According to DFT-HSE06, Mg2Zn3S4Te (R3m) (+1.5% (0001) biaxial strain, out-of-plane dimension fixed) has a theoretical minimum direct band gap of 1.174 eV, an energy relative to the unstrained structure of 4.301 meV per atom and a mean in-plane stress σ_∥ (positive = tensile) of 1.945 GPa.
At the SevenNet-l3i5 (machine-learned potential) level, Na2PdF6 (P-3m1) shows a volume per atom of 13.1 A^3/atom.
According to BEEF-vdW, CrMoNi8 (P4/m) has a D(E) averaged from about 0.2 eV below to about 0.2 eV above E_F of 1.232 states/eV per atom.
According to DFT (LDA), Au2Ag3In (P-6m2) has a volume per atom of 17.3 A^3/atom.
According to BLYP, PdAl4Si (I41/amd) has a D(E) averaged from about 0.4 eV below to about 0.4 eV above E_F of 0.284 states/eV per atom.
According to DFT-PBEsol, Na2LiP (P63/mmc) has an incompressibility of 30 GPa.
At the DFT-PBEsol level, MgTlSbCl6 (P312) shows a wavenumber of the lowest-lying optical phonon at the Brillouin zone centre (negative if imaginary) of 28.17 cm-1, a ⟨ε_∞⟩ of 3.703 and a n_∞ (orientational average) of 1.924.
According to DFT-PBEsol, YAgSi (P-6m2) has a D(E) averaged from about 0.2 eV below to about 0.2 eV above E_F of 0.485 states/eV per atom, a mean carrier speed at the Fermi energy of 5.383 10⁵ m/s, a G_Hill of 53.98 GPa, a Hill-averaged Young's modulus of 135.8 GPa, an elastic tensor component C11 of 210.2 GPa and an elastic tensor component C12 of 70.17 GPa.